Computed values

freestanding (101)-oriented HfO₂ thin film 8 cation layers thick, cut from the ferroelectric orthorhombic Pca2_1 phase, polar axis [001], clean surfaces, cell relaxed in plane, unrelaxed areas, surfaces named by the polarization before relaxation
functional: HSE06 on r2SCAN+rVV10 geometries
remark: not checked against measurements; the film left that phase as it relaxed, and what it became depends on the search; the k-mesh can miss a band edge
ionization energy at the positive polar face: 7.86 eV
IP on the negative side of the polarization: 7.87 eV
Eea (positively polarised face): 2.10 eV
Eea (negatively polarised face): 2.11 eV
calculated band gap (counting any surface states): 5.76 eV

freestanding (010)-oriented ZrO₂ thin film 6 cation layers thick, cut from the ferroelectric orthorhombic Pca2_1 phase, polar axis along c, under +1.5% biaxial strain, clean surfaces
functional: HSE06 on r2SCAN+rVV10 geometries
remark: not checked against measurements; it may have no barrier to the lower form; only metastable; the k-mesh can miss a band edge
energy from the valence band maximum to the vacuum level (average of both surfaces): 8.11 eV
mean of the top- and bottom-surface EAs: 3.06 eV
calculated band gap (counting any surface states): 5.05 eV

a free-standing (100) film of 8 cation layers cut from antipolar orthorhombic (Pbca) Hf0.5Zr0.5O2, indexed on a 10.0 × 5.2 × 5.1 Å cell, Hf and Zr in alternate planes, bare
functional: one-shot HSE06 on r2SCAN+rVV10 orbitals and geometries
remark: this method missed its lab check; the k-mesh can miss a band edge
ionisation energy I from bulk Ev (mean of top and bottom faces): 8.58 eV